## vacant O site near the boundary between a nitrided SiO2 film and the polar faces of the 4H polytype of SiC, 2.3 Å into the amorphous SiO2 from interface 2, the C face, (000-1), of 4H-SiC against nitrided SiO2, at a site bonded to 2 Si
DFT-r2SCAN results
remark: one site in one model; not converged with the cell's size; the same calculation in HSE06 missed its lab check
effective correlation energy U (charge +1): -0.75 eV

## interstitial O in amorphous In-Ga-O with an In/Ga atomic ratio of 1/5, at a site where it rests at charge 0 as a peroxide ion, with O bonded to Ga at 1.91 Å, Ga at 2.04 Å, and O bonded to Ga at 2.08 Å, Ga at 2.21 Å
DFT-HSE06 results
remark: a learned potential made the glass; not checked against measurements, and a related check on crystals missed; a single hole may be bound too weakly; one site in one model; includes a lasting rearrangement of the glass
effective correlation energy U: -0.70 eV

## interstitial O in amorphous In-Ga-O with an In/Ga atomic ratio of 2/1, at a site where it rests at charge 0 as a peroxide ion, with O bonded to In at 2.18 Å, In at 2.23 Å, In at 2.26 Å, and O bonded to In at 2.17 Å, In at 2.43 Å, In at 2.56 Å
DFT-HSE06 results
remark: a learned potential made the glass; not checked against measurements, and a related check on crystals missed; a single hole may be bound too weakly; one site in one model
effective correlation energy U: -0.92 eV

## interstitial O2 molecule in amorphous In-Ga-Zn oxide (In:Ga:Zn = 3:2:1), at a site beside a void where it rests at charge 0 as a triplet O2 molecule, with O bonded to In at 2.63 Å, and O bonded to no metal
DFT-HSE06 results
remark: a learned potential made the glass; not checked against measurements, and a related check on crystals missed; one site in one model
effective correlation energy U: 0.87 eV

## an O vacancy near the interface of SiO2 on Si3N4, 1.4 Å into the amorphous SiO2 from interface 2, at a site bonded to 2 Si
HISS results
remark: one site in one model; the defect moves or rebonds away from this site; the same calculation in HSE06 missed its lab check
effective correlation energy U (charge +1): -0.54 eV

## oxygen vacancy (V_O) in the vicinity of the Al2O3/Si(001) interface, 3.8 Å into the amorphous Al2O3 from interface 2, the lower (001) face of Si against Al2O3, at a site bonded to 3 Al
HISS results
remark: one site in one model; includes a wider rearrangement of the stack; not converged with the cell's size; an unsure charge correction; a lower structure may be missing; the same calculation in HSE06 missed its lab check
effective correlation energy U (charge +1): -0.81 eV

## molecular O2 interstitial defect in low-density a-InGaZnO4 (5.53 g/cc), at a site beside a void where it rests at charge 0 as a triplet O2 molecule, with O bonded to no metal, and O bonded to no metal
DD-PBE0 results
remark: a learned potential made the glass; not checked against measurements, and a related check on crystals missed; one site in one model; includes a lasting rearrangement of the glass
effective correlation energy U: 0.18 eV

## oxygen vacancy near the a-HfO2/a-SiO2 interface, 5.5 Å into the amorphous HfO2 from interface 1, at a site bonded to 3 Hf
DFT-HSE06 results
remark: one site in one model; a lower structure may be missing; this method missed its lab check
effective correlation energy U (charge +1): 0.63 eV

## oxygen vacancy near the a-Al2O3/a-InGaZnO4 interface, 2.4 Å into the amorphous InGaZnO4 from interface 1, at a site bonded to 2 Ga + 1 Zn
HISS results
remark: one site in one model; a nearby site is lower; a lower state of another sort isn't counted; not converged with the cell's size; a lower structure may be missing; the same calculation in HSE06 missed its lab check
effective correlation energy U (charge +1): -0.65 eV

## a Ga dangling bond (backed by three As) near the interface of HfO2 on GaAs(110), 0.9 Å into the GaAs from interface 1, the upper (110) face of GaAs against HfO2
DFT-r2SCAN results
remark: one site in one model; the same calculation in HSE06 failed its lab check on Si and SiC
effective correlation energy U (charge 0): 0.12 eV

## N-for-O substitution in amorphous In-Zn oxide with 5 In to every 1 Zn, at an O site originally bonded to Zn at 1.87 Å, Zn at 1.91 Å, In at 2.03 Å
DFT-HSE06 results
remark: a learned potential made the glass; not checked against measurements, and a related check on crystals missed; a single hole may be bound too weakly; one site in one model
effective correlation energy U: 0.19 eV

## O vacancy near the SiO2/Si0.75Ge0.25(110) interface, with Si0.75Ge0.25 strained to Si, 0.6 Å into the amorphous SiO2 from interface 2, at a site bonded to 2 Si
HISS results
remark: one site in one model; not converged with the cell's size; the same calculation in HSE06 missed its lab check
effective correlation energy U (charge +1): -2.58 eV

## interstitial O2 in amorphous In-Ga-O (In:Ga = 1:2), at a site beside a void where it rests at charge 0 as a triplet O2 molecule, with O bonded to In at 2.61 Å, and O bonded to no metal
HISS results
remark: a learned potential made the glass; not checked against measurements, and a related check on crystals missed; one site in one model
effective correlation energy U: 0.08 eV

## oxygen vacancy near the a-HfO2/a-InGa3Zn2O8 interface, 2.5 Å into the amorphous InGa3Zn2O8 from interface 1, at a site bonded to 2 Ga + 1 In
HISS results
remark: one site in one model; includes a wider rearrangement of the stack; not converged with the cell's size; a lower structure may be missing; the same calculation in HSE06 missed its lab check
effective correlation energy U (charge +1): -1.05 eV

## holes self-trapped as a peroxide in the +2 charge state in amorphous gallium zinc oxide (Ga:Zn atomic ratio 1:5), on atoms within a few Å of an O site at the top of the valence band, originally bonded to Zn at 1.89 Å, Zn at 1.90 Å, Zn at 1.92 Å
HISS results
remark: a learned potential made the glass; not checked against measurements, and a related check on crystals missed; a single hole may be bound too weakly; one site in one model
effective correlation energy U: -0.47 eV

## N-for-O substitution in amorphous In-Zn oxide with 2 In to every 1 Zn, at an O site originally bonded to In at 2.10 Å, In at 2.18 Å, In at 2.26 Å, In at 2.26 Å
DFT-HSE06 results
remark: a learned potential made the glass; not checked against measurements, and a related check on crystals missed; a single hole may be bound too weakly; one site in one model
effective correlation energy U: -0.66 eV

## nitrogen-on-oxygen substitutional defect in amorphous indium-gallium-zinc oxide (In:Ga:Zn molar ratio of 1:1:4), at an O site originally bonded to Ga at 1.82 Å, Zn at 1.89 Å, Zn at 1.92 Å
HISS results
remark: a learned potential made the glass; not checked against measurements, and a related check on crystals missed; a single hole may be bound too weakly; one site in one model
effective correlation energy U: 2.39 eV

## N on O's site in amorphous In-Zn oxide (In:Zn = 1:2), at an O site originally bonded to In at 2.11 Å, In at 2.13 Å, In at 2.26 Å, In at 2.32 Å
HSE06 (relaxed in HSE06) results
remark: a learned potential made the glass; not checked against measurements, and a related check on crystals missed; one site in one model; includes a lasting rearrangement of the glass
effective correlation energy U: -1.19 eV

## Ga vacancy near the interface of Al2O3 on GaN(0001), 3.4 Å into the GaN from interface 1, the Ga face, (0001), of GaN against Al2O3, at a site bonded to 4 N
HISS results
remark: one site in one model; the same calculation in HSE06 missed its lab check
effective correlation energy U (charge -1): 0.25 eV

## an interstitial O2 molecule in amorphous In-Ga-Zn oxide (In:Ga:Zn = 2:1:3), at a site beside a void where it rests at charge 0 as a triplet O2 molecule, with O bonded to Zn at 2.39 Å, and O bonded to Zn at 2.20 Å, Zn at 2.35 Å
DFT-HSE06 results
remark: a learned potential made the glass; not checked against measurements, and a related check on crystals missed; one site in one model
effective correlation energy U: -0.06 eV

## N-for-O substitution in amorphous Ga-Zn oxide with 1 Ga to every 2 Zn, at an O site originally bonded to Ga at 1.85 Å, Zn at 1.97 Å, Zn at 2.02 Å, Zn at 2.12 Å
DD-PBE0 results
remark: a learned potential made the glass; not checked against measurements, and a related check on crystals missed; a single hole may be bound too weakly; one site in one model
effective correlation energy U: 1.01 eV

## As_2O≡Ga• centre near the interface of Al2O3 on Ga-terminated GaAs(001), 0.7 Å into the GaAs from interface 1, the upper cation-terminated (001) face of GaAs against Al2O3
TASK results
remark: one site in one model; the same calculation in HSE06 failed its lab check on Si and SiC
effective correlation energy U (charge 0): 0.17 eV

## N-for-O substitution in amorphous Ga-Zn oxide with 5 Ga to every 1 Zn, at an O site originally bonded to Ga at 1.87 Å, Ga at 1.93 Å, Ga at 1.95 Å
DFT-r2SCAN results
remark: a learned potential made the glass; not checked against measurements, and a related check on crystals missed; a single hole may be bound too weakly; one site in one model
effective correlation energy U: 0.21 eV

## O vacancy near the interface of orthorhombic Hf0.5Zr0.5O2(100) on amorphous SiO2, 5.7 Å into the amorphous SiO2 from interface 1, at a site bonded to 2 Si
DFT-HSE06 results
remark: one site in one model; includes a wider rearrangement of the stack; not converged with the cell's size; this method missed its lab check
effective correlation energy U (charge +1): -0.38 eV

## N on O's site in amorphous In-Zn oxide (In:Zn = 1:5), at an O site originally bonded to Zn at 1.94 Å, Zn at 1.96 Å, Zn at 1.96 Å, Zn at 2.03 Å
DFT-HSE06 results
remark: a learned potential made the glass; not checked against measurements, and a related check on crystals missed; a single hole may be bound too weakly; one site in one model
effective correlation energy U: -0.04 eV

## peroxide center from intrinsic hole trapping (q = +2) in amorphous indium-gallium-zinc oxide with a metal atom ratio of 1:3:2, on atoms within a few Å of an O site at the top of the valence band, originally bonded to Ga at 1.84 Å, Ga at 1.86 Å, Zn at 1.97 Å
DFT-r2SCAN results
remark: a learned potential made the glass; not checked against measurements, and a related check on crystals missed; a single hole may be bound too weakly; one site in one model; the holes would rather be in the valence band
effective correlation energy U: 0.13 eV

## vacant O site near the boundary between Al2O3 and Al0.25Ga0.75N(0001), 3.0 Å into the amorphous Al2O3 from interface 1, the Ga face, (0001), of Al0.25Ga0.75N against Al2O3, at a site bonded to 4 Al
DFT-HSE06 results
remark: one site in one model; a lower structure may be missing; this method missed its lab check
effective correlation energy U (charge +1): 0.13 eV

## nitrogen-on-oxygen substitutional defect in amorphous indium-gallium-zinc oxide (In:Ga:Zn molar ratio of 2:1:2), at an O site originally bonded to Zn at 1.97 Å, In at 2.04 Å, In at 2.09 Å
DFT-HSE06 results
remark: a learned potential made the glass; not checked against measurements, and a related check on crystals missed; a single hole may be bound too weakly; one site in one model
effective correlation energy U: 0.74 eV

## interstitial H near the interface of SiO2 on the polar faces of GaN, 0.1 Å into the amorphous SiO2 from interface 2, the N face, (000-1), of GaN against SiO2, bonded to 1 N at charge +1, bonded to 1 Si at charge -1
DFT-r2SCAN results
remark: one site in one model; the H stays a proton, with its electrons on the stack's own atoms; the same calculation in HSE06 missed its lab check
effective correlation energy U (charge 0): -1.15 eV

## vacant Si site near the interface between a pseudomorphic Si0.5Ge0.5 layer and its Si(001) substrate, 3.5 Å into the Si0.5Ge0.5 from interface 1, at a site bonded to 2 Ge + 2 Si
TASK results
remark: one site in one model; the same calculation in HSE06 missed its lab check
effective correlation energy U (charge -1): 0.02 eV

## oxygen vacancy near the a-Al2O3/a-InGaZn4O7 interface, 5.0 Å into the amorphous InGaZn4O7 from interface 2, at a site bonded to 1 Ga + 3 In + 1 Zn
TASK results
remark: one site in one model; not converged with the cell's size; a lower structure may be missing; the same calculation in HSE06 missed its lab check
effective correlation energy U (charge +1): 0.00 eV

## O interstitial in amorphous In-Ga-Zn-O (In:Ga:Zn = 2:3:1), at a site where it rests at charge 0 as a peroxide ion, with O bonded to In at 2.16 Å, In at 2.26 Å, and O bonded to In at 2.16 Å, In at 2.24 Å
DFT-r2SCAN results
remark: a learned potential made the glass; not checked against measurements, and a related check on crystals missed; a single hole may be bound too weakly; one site in one model
effective correlation energy U: 0.14 eV